Computed values

intermetallic LaCo4Cu in P-6m2 | r²SCAN | color coordinate L* 81 | CIE 1976 a* coordinate -1 | colour coordinate b* 5 | C* value in CIELAB color space 5
intermetallic Pd5Al6 in Immm | r²SCAN | color coordinate L* 80 | CIE 1976 a* coordinate 10 | colour coordinate b* 30 | C* value in CIELAB color space 32
LiThPdGe2 in I-4m2 | r²SCAN | color coordinate L* 74 | CIE 1976 a* coordinate 1 | colour coordinate b* 0.00 | C* value in CIELAB color space 1
intermetallic BaRhZn2In in P4/mmm | r²SCAN | color coordinate L* 72 | CIE 1976 a* coordinate 0.00 | colour coordinate b* -9 | C* value in CIELAB color space 9
SrMg2Ag9 in R-3m | r²SCAN | color coordinate L* 94 | CIE 1976 a* coordinate 0.00 | colour coordinate b* 4 | C* value in CIELAB color space 4
Ba4Pt3Ag in Pmm2 | r²SCAN | color coordinate L* 70 | CIE 1976 a* coordinate -1 | colour coordinate b* -1 | C* value in CIELAB color space 2
La6AuZn5 in Immm | r²SCAN | color coordinate L* 83 | CIE 1976 a* coordinate -5 | colour coordinate b* 1 | C* value in CIELAB color space 5
SrLaRh4 in F-43m | r²SCAN | color coordinate L* 81 | CIE 1976 a* coordinate 9 | colour coordinate b* 10 | C* value in CIELAB color space 13
platinum scandium selenide (PtSc6Se5) in C2/m | r²SCAN | color coordinate L* 64 | CIE 1976 a* coordinate -1 | colour coordinate b* 11 | C* value in CIELAB color space 11
intermetallic Ca2Rh4Ga3Sn in P-4m2 | r²SCAN | color coordinate L* 82 | CIE 1976 a* coordinate -2 | colour coordinate b* 4 | C* value in CIELAB color space 4
Au6Sr3Ge2Si in P-3m1 | r²SCAN | color coordinate L* 75 | CIE 1976 a* coordinate 0.00 | colour coordinate b* -2 | C* value in CIELAB color space 2
Ni3Ga in I4/mmm | r²SCAN | color coordinate L* 85 | CIE 1976 a* coordinate -1 | colour coordinate b* 7 | C* value in CIELAB color space 7